crystal	case	theory	remark	result
amorphous SiO2 surface model (OH coverage = 4.1 nm⁻²)	band of the O-H stretch of weakly hydrogen-bonded OH bonded to Si (one mode per cell) at the reacting site after the step O-H* + Si(nPr)Cl3 → O-Si(nPr)Cl2* + HCl, computational cell 1.5 nm² in area	PBEsol	such values missed their lab check in r2SCAN+rVV10; one small patch, and a learned potential made the glass; the product may have lower forms	harmonic wavenumber 3435 cm-1
low-density amorphous InGaZnO4 (5.53 g/cm³)	O atom (bonded to 3 In at 2.04 to 2.11 Å), sample 2, generated by quenching, no defect introduced	r2SCAN	such values missed their lab check; a learned potential made the glass	quadrupole coupling C_Q of ¹⁷O 5.08 MHz; field-gradient asymmetry η 0.75
amorphous multicomponent oxide with In, Ga and Zn cations in a mole ratio of 1:3:2	O atom (bonded to 1 In, 1 Ga and 1 Zn; 3.84 Å from the defect) at an O vacancy (charge +2; the missing O was bonded to 1 In, 1 Ga and 1 Zn; nearest metals Zn at 1.7 Å, Ga at 2.0 Å, In at 2.3 Å, Ga at 2.6 Å and Ga at 2.8 Å)	HSE06 on r2SCAN geometries	such values missed their lab check; a learned potential made the glass	quadrupole coupling C_Q of ¹⁷O 6.21 MHz
TiBr4 on Si-terminated C54-TiSi2(111)	-	rev-vdW-DF2	this method missed its lab check on binding energies; some starts fell apart, so it may be short-lived	harmonic free energy of adsorption at 10 Pa (200 °C) 0.32 eV; harmonic free energy of adsorption at 10 Pa (300 °C) 0.58 eV; harmonic free energy of adsorption at 10 Pa (400 °C) 0.84 eV